DFT results

| compound | symmetry | case | functional | result |
|---|---|---|---|---|
| Ga$_2$Al$_4$AsPSb$_4$ | P3m1, no. 156 | -2.4% biaxial strain in the (0001) plane | PBE | E$_{strain}$ 12.71 meV per atom; mean in-plane stress σ$_∥$ (positive = tensile) -3.173 GPa |
| PdAu | R-3m, no. 166 | +2.25% biaxial strain in the (10-10) plane, other dimensions held | PET-MAD-S 1.6 (machine-learned potential) | E$_{strain}$ 14.95 meV per atom; mean in-plane stress σ$_∥$ (positive = tensile) 6.166 GPa |
| Ti4Si3Ge | Cmmm | +2.4% shear strain between [010] and [001] | PET-MAD-S 1.6 (machine-learned potential) | E$_{strain}$ 0.411 meV per atom; shear stress component 0.264 GPa |
| Nb$_6$As$_5$P | C2, no. 5 | +3% biaxial strain in the (001) plane, other dimensions held | PBE | E$_{strain}$ 36.21 meV per atom; mean in-plane stress σ$_∥$ (positive = tensile) 10.47 GPa |
| Pb$_2$BiNbO$_6$ | Amm2, no. 38 | -2% biaxial strain in the (010) plane | MACE-MPA-0 (machine-learned potential) | E$_{strain}$ 3.842 meV per atom; mean in-plane stress σ$_∥$ (positive = tensile) -1.789 GPa |
| Ga$_6$PN$_5$ | P31m, no. 157 | +0.5% biaxial strain in the (0001) plane | PBEsol | E$_{strain}$ 0.708 meV per atom; mean in-plane stress σ$_∥$ (positive = tensile) 1.763 GPa |
| Sn$_3$Ge$_2$SiN$_8$ | Pm, no. 6 | +0.75% uniaxial strain along [100] | SevenNet-l3i5 (machine-learned potential) | E$_{strain}$ 0.248 meV per atom; σ (uniaxial, tension positive) 0.744 GPa |
| monoclinic ZrO$_2$ | P2$_1$/c, no. 14 | +1.5% biaxial strain in the (001) plane, other dimensions held | MACE-MPA-0 (machine-learned potential) | E$_{strain}$ 7.656 meV per atom; mean in-plane stress σ$_∥$ (positive = tensile) 6.354 GPa |
| PHF2 | P212121 | -1% biaxial strain in the (001) plane | PET-MAD-S 1.6+D3(BJ) (machine-learned potential) | E$_{strain}$ 0.209 meV per atom; mean in-plane stress σ$_∥$ (positive = tensile) -0.259 GPa |
| InGaAsSb | P3m1, no. 156 | +4.5% shear strain between [0001] and [1-100] | r2SCAN | E$_{strain}$ 4.434 meV per atom; shear stress component 1.103 GPa |
| zinc-blende AgI | - | +3% biaxial strain in the (001) plane, other dimensions held | PBE | E$_{strain}$ 10.21 meV per atom; mean in-plane stress σ$_∥$ (positive = tensile) 1.399 GPa |
| hexagonal La$_2$O$_2$S | - | +1.5% biaxial strain in the (0001) plane, other dimensions held | RPBE | E$_{strain}$ 5.456 meV per atom; mean in-plane stress σ$_∥$ (positive = tensile) 2.803 GPa |